First-principles data

compound & symmetry & case & functional & remark & average electron effective mass [m₀] \\
\hline
potassium tantalum vanadium oxide (K$_{2}$TaVO$_{6}$) & P4/mmm & - & DFT-r2SCAN & doubtful: the gap is so narrow that the bands may be inverted & 0.37 \\
ordered W$_{0.25}$Mo$_{0.75}$S$_{2}$ & Pmm2 & biaxially strained by +2% in the (010) plane & PBE+D3(BJ) & - & 0.62 \\
barium hafnium titanium oxide (Ba$_{3}$HfTi$_{2}$O$_{9}$) & P4/mmm & - & DFT-PBE & - & 0.66 \\
Zn$_{3}$S$_{2}$Te & P3m1 & - & DFT-PBE & doubtful: the gap is so narrow that the bands may be inverted & 0.11 \\
TiSi$_{3}$O$_{8}$ & C2/m & - & vdW-DF-C09 & doubtful & 2.29 \\
NaLiAs$_{2}$Se$_{4}$ & Cm & uniaxial strain ∥ [010]: +2% & DFT (LDA) & - & 0.14 \\
ZrSn$_{2}$SSe$_{5}$ & P3m1 & - & DFT (LDA) & doubtful: the gap is so narrow that the bands may be inverted & 0.42 \\
TiSiC2 & P63mc & - & optB88-vdW & doubtful & 0.57 \\
MgVAsO$_{6}$ & Cm & pressure: 1.5 GPa & DFT-PBEsol & - & 4.27 \\
sodium silver fluoride (NaAgF$_{2}$) & P3m1 & - & TPSS & - & 0.64 \\
sodium gold copper phosphide (Na$_{4}$AuCuP$_{2}$) & C2/m & +3% equibiaxial strain in (100), other strain components zero & DFT-PBE & doubtful & 0.25 \\
SnGeBi4Te8 & - & sheet, +3% uniaxial strain in its plane, at right angles to a shortest lattice vector, other dimensions held & DFT-PBE & - & 0.11 \\